compound  space group  theory  volume [Å³ per atom]
PNH3Cl3  P21/m  r2SCAN+D4  18